Computed values

With GLLB-SC, we obtain for SrMgF4 (strontium magnesium fluoride) in R-3m a reciprocal of the direction-averaged inverse hole effective mass of 2.066 m_0.